DFT results

- monoclinic HfN<sub>4</sub>Sr<sub>2</sub>U [No. 10]: DFT (r2SCAN) U-projected spin moment magnitude from a calculation with spin-orbit coupling 1.09 Bohr magnetons
- rhombohedral AmBa<sub>2</sub>O<sub>6</sub>Ta [No. 148]: DFT (r2SCAN) Am-projected spin moment magnitude from a calculation with spin-orbit coupling 5.16 Bohr magnetons, total spin mag. moment incl. SO coupling 5.82 μB per formula unit
- monoclinic O<sub>6</sub>Pt<sub>2</sub>Rh [No. 12]: r²SCAN+rVV10 Rh-projected spin moment magnitude from a calculation with spin-orbit coupling 0.31 Bohr magnetons
- trigonal IrO<sub>6</sub>SbSr [No. 163]: DFT (r2SCAN) Ir-projected spin moment magnitude from a calculation with spin-orbit coupling 0.79 Bohr magnetons
- cubic Ba<sub>2</sub>O<sub>6</sub>PbPu [No. 225]: r²SCAN+U Pu-projected spin moment magnitude from a calculation with spin-orbit coupling 3.32 Bohr magnetons, total spin mag. moment incl. SO coupling 3.83 μB per formula unit
- monoclinic Ca<sub>2</sub>Cl<sub>8</sub>PuRb [No. 10]: r²SCAN+rVV10 Pu-projected spin moment magnitude from a calculation with spin-orbit coupling 4.55 Bohr magnetons, total spin mag. moment incl. SO coupling 4.86 μB per formula unit
- Rb2OsF6 [I4/mmm]: DFT (r2SCAN) Os-projected spin moment magnitude from a calculation with spin-orbit coupling 0.89 Bohr magnetons
- monoclinic Ni<sub>8</sub>Pt<sub>3</sub>W [No. 6]: DFT (r2SCAN) Pt-projected spin moment magnitude from a calculation with spin-orbit coupling 0.14 Bohr magnetons, total spin mag. moment incl. SO coupling 5.53 μB per formula unit
- triclinic Fe<sub>2</sub>Hf<sub>3</sub>Zr<sub>4</sub> [No. 2]: DFT (r2SCAN) Fe-projected spin moment magnitude from a calculation with spin-orbit coupling 1.62 Bohr magnetons
- cubic SbU [No. 221]: r²SCAN+rVV10 U-projected spin moment magnitude from a calculation with spin-orbit coupling 2.55 Bohr magnetons, Sb-projected spin moment magnitude from a calculation with spin-orbit coupling 0.21 Bohr magnetons, total spin mag. moment incl. SO coupling 2.93 μB per formula unit
- CuNiPt2O6 [Cmmm]: r²SCAN+U Cu-projected spin moment magnitude from a calculation with spin-orbit coupling 0.66 Bohr magnetons
- monoclinic Ca<sub>3</sub>Li<sub>2</sub>O<sub>6</sub>Pu [No. 12]: DFT (r2SCAN) Pu-projected spin moment magnitude from a calculation with spin-orbit coupling 3.38 Bohr magnetons
- monoclinic Br<sub>2</sub>I<sub>4</sub>NbTl<sub>2</sub> [No. 12]: r²SCAN+rVV10 Nb-projected spin moment magnitude from a calculation with spin-orbit coupling 0.65 Bohr magnetons
- orthorhombic Co<sub>2</sub>Fe<sub>2</sub>Pt<sub>3</sub> [No. 65]: DFT (r2SCAN) Fe-projected spin moment magnitude from a calculation with spin-orbit coupling 3.24 Bohr magnetons, Co-projected spin moment magnitude from a calculation with spin-orbit coupling 2.11 Bohr magnetons, Pt-projected spin moment magnitude from a calculation with spin-orbit coupling 0.39 Bohr magnetons, total spin mag. moment incl. SO coupling 11.38 μB per formula unit
- tetragonal FeNb<sub>5</sub>W<sub>4</sub> [No. 123]: DFT (r2SCAN) Fe-projected spin moment magnitude from a calculation with spin-orbit coupling 2.10 Bohr magnetons
- trigonal F<sub>6</sub>Fr<sub>2</sub>Pu [No. 164]: r²SCAN+U Pu-projected spin moment magnitude from a calculation with spin-orbit coupling 3.36 Bohr magnetons, total spin mag. moment incl. SO coupling 3.86 μB per formula unit
- UPu5P6 [C2/m]: DFT (r2SCAN) U-projected spin moment magnitude from a calculation with spin-orbit coupling 1.92 Bohr magnetons, Pu-projected spin moment magnitude from a calculation with spin-orbit coupling 4.47 Bohr magnetons, total spin mag. moment incl. SO coupling 26.38 μB per formula unit
- cubic CuMn<sub>2</sub>Te<sub>4</sub> [No. 227]: r²SCAN+rVV10 Mn-projected spin moment magnitude from a calculation with spin-orbit coupling 3.91 Bohr magnetons, total spin mag. moment incl. SO coupling 7.19 μB per formula unit
- rhombohedral Ca<sub>2</sub>N<sub>2</sub>Pu [No. 166]: r²SCAN+rVV10 Pu-projected spin moment magnitude from a calculation with spin-orbit coupling 3.86 Bohr magnetons
- monoclinic Na<sub>3</sub>Np<sub>2</sub>S<sub>6</sub>U [No. 12]: DFT (r2SCAN) U-projected spin moment magnitude from a calculation with spin-orbit coupling 2.36 Bohr magnetons, Np-projected spin moment magnitude from a calculation with spin-orbit coupling 3.50 Bohr magnetons
- triclinic CaCuF<sub>8</sub>Hg<sub>2</sub> [No. 2]: r²SCAN+U Cu-projected spin moment magnitude from a calculation with spin-orbit coupling 0.79 Bohr magnetons, total spin mag. moment incl. SO coupling 1.00 μB per formula unit
- rhombohedral Ac<sub>3</sub>PuRb<sub>4</sub>S<sub>8</sub> [No. 166]: r²SCAN+rVV10 Pu-projected spin moment magnitude from a calculation with spin-orbit coupling 4.61 Bohr magnetons, total spin mag. moment incl. SO coupling 4.85 μB per formula unit
- Mg2ZrAu3 [P4/mmm]: DFT (r2SCAN) Zr-projected spin moment magnitude from a calculation with spin-orbit coupling 0.47 Bohr magnetons
- triclinic Cu<sub>2</sub>O<sub>6</sub>Se<sub>2</sub>Tl [No. 2]: DFT (r2SCAN) Cu-projected spin moment magnitude from a calculation with spin-orbit coupling 0.37 Bohr magnetons, total spin mag. moment incl. SO coupling 1.00 μB per formula unit